According to r2SCAN, orthorhombic AlGaK2O4 (Pbca) has a bulk modulus of 66 GPa. At the r2SCAN+rVV10 level, monoclinic SbAsTe3 (C2/m) shows a bulk modulus of 26 GPa. According to r2SCAN, triclinic LaLuB2O6 (P-1) has a bulk modulus of 100 GPa. At the r2SCAN level, Cs2Cu3SnF12 (P21/c) shows a bulk modulus of 33 GPa.